First-principles data

With optB88-vdW//r²SCAN+rVV10, we obtain for an inhibitor layer of chlorotrimethylsilane (bound by SiMe3Cl → SiC3H9* + Cl*) on clean tungsten (110) surface (in-plane cell area 1.48 nm²) (remark: r2SCAN+rVV10 missed its lab check on layers' densities and losses; its electronic state is in doubt) a differential reaction energy per molecule between coverages of 0 and 0.7 nm⁻² of -1.95 eV, a differential reaction energy per molecule between coverages of 0.7 and 1.3 nm⁻² of -2.08 eV, a differential reaction energy per molecule between coverages of 1.3 and 2 nm⁻² of -1.93 eV and a differential reaction energy per molecule between coverages of 2 and 2.7 nm⁻² of -0.34 eV.
Calculations on an inhibitor layer of hexamethyldisilazane (bound by SiMe3(NHSiMe3) + H* → SiC3H9* + SiC3H11N) on amorphous Al2O3 with 7.2 OH per nm² (1.11 nm² cell) with ωB97M-V//r²SCAN+rVV10 (remark: r2SCAN+rVV10 missed its lab check on layers' densities and losses; one patch of a glass that a learned potential made; the slab has a lower form; this layer may not form) yield a differential reaction energy per molecule between coverages of 0 and 0.9 nm⁻² of -0.92 eV, a differential reaction energy per molecule between coverages of 0.9 and 1.8 nm⁻² of -0.99 eV, a differential reaction energy per molecule between coverages of 1.8 and 2.7 nm⁻² of -0.88 eV and a differential reaction energy per molecule between coverages of 2.7 and 3.6 nm⁻² of -0.24 eV.
With rev-vdW-DF2//r²SCAN+rVV10, we obtain for an inhibitor layer of pivalic acid (bound by tBuCOOH → C5H9O* + O* + ½ H2) on clean molybdenum (110) surface (in-plane cell area 1.54 nm²) (remark: r2SCAN+rVV10 missed its lab check on layers' densities and losses; the first product reacted further) a differential reaction energy per molecule between coverages of 0 and 0.7 nm⁻² of -3.93 eV, a differential reaction energy per molecule between coverages of 0.7 and 1.3 nm⁻² of -4.05 eV, a differential reaction energy per molecule between coverages of 1.3 and 2 nm⁻² of -3.76 eV, a differential reaction energy per molecule between coverages of 2 and 2.6 nm⁻² of -3.27 eV and a differential reaction energy per molecule between coverages of 2.6 and 3.3 nm⁻² of -1.47 eV.
With r²SCAN+rVV10 on rev-vdW-DF2 geometries, we obtain for an ordered monolayer of the phosphonic acid C8H19O3P (R-PO(OH)2 → RPO3H* + H*, R = octyl, H* on a surface anion) on bare wurtzite ZnO(10-10) (remark: not checked against measurements; a small difference, which magnifies errors; at one density or more, a proton has passed between the heads, so the equation gives their average form) a differential reaction energy per molecule from 2.98 to 3.98 molecules/nm² (negative = favorable) of -2.7 eV.
With r²SCAN+rVV10 on rev-vdW-DF2 geometries, we obtain for an ordered monolayer of the phosphonic acid C18H39O3P (R-PO(OH)2 → RPO3H* + H*, R = octadecyl, H* on a surface anion) on clean (-111) surface of monoclinic HfO2 (remark: not checked against measurements; a small difference, which magnifies errors; at one density or more, a proton has passed between the heads, so the equation gives their average form; at one density or more, protons moved, so the layer isn't quite the equation's product) a differential reaction energy per molecule from 2.29 to 4.58 molecules/nm² (negative = favorable) of -3.4 eV.
With r²SCAN+rVV10, we obtain for an inhibitor layer of trimethoxy(phenyl)silane (bound by SiPh(OMe)3 → SiC9H13O3* + ½ H2) on clean copper (111) surface (in-plane cell area 1.48 nm²) (remark: this method missed its lab check on layers' densities and losses; this layer may not form) a differential reaction energy per molecule between coverages of 0 and 0.7 nm⁻² of -0.49 eV and a differential reaction energy per molecule between coverages of 0.7 and 1.3 nm⁻² of -0.28 eV.
With r²SCAN+rVV10 on rev-vdW-DF2 geometries, we obtain for an ordered monolayer of the phosphonic acid C2H7O3P (R-PO(OH)2 → RPO3H* + H*, R = ethyl, H* on a surface anion) on TiO2 (anatase, (101) surface, no adsorbates) (remark: not checked against measurements; a small difference, which magnifies errors; at one density or more, protons moved, so the layer isn't quite the equation's product) a differential reaction energy per molecule from 3.45 to 5.17 molecules/nm² (negative = favorable) of -1.5 eV.
With r²SCAN+rVV10 on rev-vdW-DF2 geometries, we obtain for an ordered monolayer of the sulfonic acid C18H38O3S (R-SO3H → RSO3* + H*, R = octadecyl, H* on a surface anion) on bare monoclinic WO3(001) (remark: not checked against measurements; a small difference, which magnifies errors; at one density or more, protons moved, so the layer isn't quite the equation's product) a differential reaction energy per molecule from 1.84 to 3.69 molecules/nm² (negative = favorable) of -2.9 eV.
Calculations on an ordered monolayer of the phosphonic acid C11H26NO3P (R-PO(OH)2 → RPO3H* + ½ H2, R = 11-aminoundecyl) on bare Ru(0001) substrate with optB88-vdW on rev-vdW-DF2 geometries (remark: not checked against measurements; a small difference, which magnifies errors) yield a differential reaction energy per molecule from 3.17 to 3.97 molecules/nm² (negative = favorable) of -4.0 eV and a differential reaction energy per molecule from 3.97 to 4.54 molecules/nm² (negative = favorable) of -4.0 eV.
With HSE06-D3(BJ)//r²SCAN+rVV10, we obtain for an inhibitor layer of 3-hexyne (bound by hexyne + H* → C6H11*) on model native oxide of Mo: a-MoO3, 4.1 OH nm⁻² (in-plane cell area 1.46 nm²) (remark: r2SCAN+rVV10 missed its lab check on layers' densities and losses; one patch of a glass that a learned potential made) a differential reaction energy per molecule between coverages of 0 and 0.7 nm⁻² of -1.84 eV, a differential reaction energy per molecule between coverages of 0.7 and 1.4 nm⁻² of -1.74 eV, a differential reaction energy per molecule between coverages of 1.4 and 2 nm⁻² of -1.78 eV, a differential reaction energy per molecule between coverages of 2 and 2.7 nm⁻² of -1.56 eV and a differential reaction energy per molecule between coverages of 2.7 and 3.4 nm⁻² of -0.47 eV.
Calculations on an inhibitor layer of bis(dimethylamino)dimethylsilane (bound by SiMe2(NMe2)2 + H* → SiC4H12N* + C2H7N) on amorphous SiO2 with 4.1 OH per nm² (1.45 nm² cell) with HSE06-D3(BJ)//r²SCAN+rVV10 (remark: r2SCAN+rVV10 missed its lab check on layers' densities and losses; one patch of a glass that a learned potential made; the slab has a lower form) yield a differential reaction energy per molecule between coverages of 0 and 0.7 nm⁻² of -1.49 eV, a differential reaction energy per molecule between coverages of 0.7 and 1.4 nm⁻² of -0.83 eV, a differential reaction energy per molecule between coverages of 1.4 and 2.1 nm⁻² of -1.20 eV and a differential reaction energy per molecule between coverages of 2.1 and 2.8 nm⁻² of -0.53 eV.
Calculations on an ordered monolayer of the phosphonic acid C2H7O3P (R-PO(OH)2 → RPO3H* + H*, R = ethyl, H* on a surface anion) on clean (-111) surface of monoclinic ZrO2 with r²SCAN+rVV10 on rev-vdW-DF2 geometries (remark: not checked against measurements; a small difference, which magnifies errors; at one density or more, a proton has passed between the heads, so the equation gives their average form; at one density or more, protons moved, so the layer isn't quite the equation's product) yield a differential reaction energy per molecule from 2.25 to 4.51 molecules/nm² (negative = favorable) of -2.1 eV.
With optB88-vdW//r²SCAN+rVV10, we obtain for an inhibitor layer of acetic acid (bound by AcOH → C2H3O2* + ½ H2) on clean cobalt (0001) surface (in-plane cell area 1.47 nm²) (remark: r2SCAN+rVV10 missed its lab check on layers' densities and losses) a differential reaction energy per molecule between coverages of 0 and 0.7 nm⁻² of -0.98 eV, a differential reaction energy per molecule between coverages of 0.7 and 1.4 nm⁻² of -1.08 eV, a differential reaction energy per molecule between coverages of 1.4 and 2 nm⁻² of -1.15 eV, a differential reaction energy per molecule between coverages of 2 and 2.7 nm⁻² of -1.09 eV, a differential reaction energy per molecule between coverages of 2.7 and 4.1 nm⁻² of -1.12 eV and a differential reaction energy per molecule between coverages of 4.1 and 4.8 nm⁻² of -1.29 eV.
Calculations on an ordered monolayer of the thiol C12H26S (R-SH → RS* + ½ H2, R = dodecyl) on bare (100) surface of TiN with optB88-vdW on rev-vdW-DF2 geometries (remark: not checked against measurements; a small difference, which magnifies errors) yield a differential reaction energy per molecule from 3.20 to 3.74 molecules/nm² (negative = favorable) of -2.4 eV and a differential reaction energy per molecule from 3.74 to 4.48 molecules/nm² (negative = favorable) of -3.1 eV.
Calculations on an ordered monolayer of the amine C10H6F17N (R-NH2 → RNH2*, R = 1H,1H,2H,2H-perfluorodecyl) on bare (111) surface of Cu2O with r²SCAN+rVV10 on rev-vdW-DF2 geometries (remark: not checked against measurements; a non-stoichiometric surface may be more stable; a small difference, which magnifies errors; at one density or more, includes a rearrangement of the surface; at one density or more, the reference surface relaxed to a lower form) yield a differential reaction energy per molecule from 1.61 to 2.15 molecules/nm² (negative = favorable) of -2.1 eV.
Calculations on an inhibitor layer of (dimethylamino)trimethylsilane (bound by SiMe3(NMe2) + H* → SiC3H9* + C2H7N) on amorphous Ta2O5 surface with an OH density of 4.7 nm⁻² (in-plane cell area 1.27 nm²) with ωB97M-V//r²SCAN+rVV10 (remark: r2SCAN+rVV10 missed its lab check on layers' densities and losses; one patch of a glass that a learned potential made; the slab has a lower form) yield a differential reaction energy per molecule between coverages of 0 and 0.8 nm⁻² of -1.21 eV, a differential reaction energy per molecule between coverages of 0.8 and 1.6 nm⁻² of -1.19 eV, a differential reaction energy per molecule between coverages of 1.6 and 2.4 nm⁻² of -1.17 eV, a differential reaction energy per molecule between coverages of 2.4 and 3.1 nm⁻² of -1.18 eV, a differential reaction energy per molecule between coverages of 3.1 and 3.9 nm⁻² of -0.75 eV and a differential reaction energy per molecule between coverages of 3.9 and 4.7 nm⁻² of 1.61 eV.
Calculations on an inhibitor layer of aniline (bound by aniline + Cl* → C6H6N* + HCl) on Cl-terminated Si(100)-(2×1), one Cl per surface dimer atom (in-plane cell area 1.18 nm²) with optB88-vdW//r²SCAN+rVV10 (remark: r2SCAN+rVV10 missed its lab check on layers' densities and losses; this layer may not form) yield a differential reaction energy per molecule between coverages of 0 and 0.8 nm⁻² of 0.25 eV, a differential reaction energy per molecule between coverages of 0.8 and 1.7 nm⁻² of 0.07 eV, a differential reaction energy per molecule between coverages of 1.7 and 2.5 nm⁻² of 0.01 eV, a differential reaction energy per molecule between coverages of 2.5 and 3.4 nm⁻² of -0.19 eV and a differential reaction energy per molecule between coverages of 3.4 and 4.2 nm⁻² of 1.01 eV.